SnGe3 (C2), (100) surface, 4.2 Å film, hydrogen-capped by r2SCAN => surface energy referenced to the bulk and molecular H2 0.346 J/m^2
SiSn(100) surface (Pmna, #53), H-passivated thin film, t = 4.2 Å by PBEsol => surface energy referenced to the bulk and molecular H2 0.252 J/m^2
Ge-III(100) surface, H-passivated thin film, t = 14.8 Å by WC (remark: doubtful: it includes the strain energy of another functional's geometry) => surface energy referenced to the bulk and molecular H2 0.459 J/m^2